PBE run on YCd4SbS4 (P4/mmm) finished: density = 5.175 g/cm³, mean distance to the nearest neighbour = 2.735 Å, lattice constant a = 5.402 Å, lattice constant c = 8.670 Å, mean distance from S to its 4 nearest neighbours = 2.696 Å
LDA run on MnPSe3 (C2/m), two-dimensional crystal, 1-layer finished: density of states within about 0.2 eV of the Fermi level = 0.425 states/eV per atom, spin polarisation near the Fermi level = 52.18 %, largest spin moment on one atom = 3.952 μB
PBEsol run on Sr2Bi2O4BrCl (Amm2) (remark: doubtful) finished: mean electron effective mass = 0.63 m_e
PBE+D3(BJ) run on BiSbSeTe2 (Cm), Sb_Se[0] (6-fold site), 30-site supercell finished: mean outward shift of the defect site's first shell of neighbours = 0.023 Å, largest shift of a host atom = 0.083 Å